DFT results

formula  space group  case  theory  remark  defect formation energy [eV]
ScInN2  P3m1  neutral O interstitial, 36-atom cell, from the pure elements  PBEsol  -  0.4
Hf2Ta3Nb3C8  P1, no. 1  neutral Hf-on-Nb antisite defect (site 1 of 3), pure-element reservoirs, 32-atom supercell  PET-OMat-S (machine-learned potential)  -  -1.1
Zn2SeS  P3m1  neutral S-on-Se antisite (site 1 of 2), 32-atom cell, from the pure elements  revPBE  doubtful: it includes the strain energy of another functional's geometry  -0.3
Ga4SeS3  P3m1  neutral Ga vacancy (site 1 of 4), 32-atom cell, from the pure elements  PET-MAD-S 1.6+D3(BJ) (machine-learned potential)  -  2.8
TiPtSi  F-43m, no. 216  neutral Li interstitial defect, pure-element reservoirs, 24-atom supercell  r2SCAN  doubtful: it includes the strain energy of another functional's geometry  0.4
tetradymite-type Sb2SeTe2  R-3m  neutral Sb vacancy, 35-atom cell, from the pure elements  PET-OMAD-S (machine-learned potential)  doubtful: it includes the strain energy of another functional's geometry  1.3
SrGa2Se4  Cccm  neutral Ar interstitial, 28-atom cell, from the pure elements  PBEsol+D3  doubtful: it includes the strain energy of another functional's geometry  0.3
HfSSe  P3m1, no. 156  neutral vacancy on the Hf sublattice, pure-element reservoirs, 27-atom supercell  optB86b-vdW  doubtful: it includes the strain energy of another functional's geometry  7.1
Hf6ZrInN8  I4/mmm, no. 139  neutral vacancy on the N sublattice (next to 6 Hf), pure-element reservoirs, 32-atom supercell  MACE-MPA-0 (machine-learned potential)  -  3.0
MgZnO2  P3m1, no. 156  neutral Cu interstitial defect, pure-element reservoirs, 36-atom supercell  PET-OMat-S (machine-learned potential)  -  3.7
B1 LiH  -  neutral vacancy on the Li sublattice, 54-atom host supercell, Li-rich regime  PBEsol  -  3.1
WMoSe2Te2  P-6m2  neutral Li interstitial, 24-atom cell, from the pure elements  rev-vdW-DF2  -  -0.1